Calculated properties

With DFT (PBEsol), we obtain for CaPb2Te3 [P-3m1, #164] an E_form of -0.77 eV per atom.

With DFT (PBEsol), we obtain for Mn2Co3Ga [P-3m1, #164] an E_form of -0.16 eV per atom.

Calculations on SrCa3Au4 [P3m1] with r2SCAN meta-GGA yield an E_form of -0.60 eV per atom.

With DFT (PBEsol), we obtain for Sn2Mg3S4Se [R3m] an E_form of -0.87 eV per atom.

With vdW-DF2, we obtain for Ba3Sn2GeF18 [R32, #155] (remark: doubtful: it includes the strain energy of another functional's geometry) an E_form of -3.20 eV per atom.

Calculations on Cu6SnTeS8 [F-43m, #216] with DFT (PBEsol) yield an E_form of -0.12 eV per atom.

With DFT-LDA, we obtain for SnGeIn2O5 [P3m1, #156] (remark: doubtful: it includes the strain energy of another functional's geometry) an E_form of -1.41 eV per atom.

Calculations on AgAlGeO4 [I-4, #82] with MACE-MPA-0 (machine-learned potential) yield an E_form of -1.90 eV per atom.